orthorhombic FeUSi [Pnma, No. 62], neutral Fe vacancy (V_Fe), 24-atom supercell by GGA-PBEsol → mean outward shift of the defect site's first shell of neighbours -0.023 Å, largest shift of a host atom 0.278 Å
tetragonal CaSr11 [P4/mmm, No. 123], neutral Sr vacancy (V_Sr) (site 2 of 5), 24-atom supercell by r²SCAN → mean outward shift of the defect site's first shell of neighbours -0.013 Å, largest shift of a host atom 0.036 Å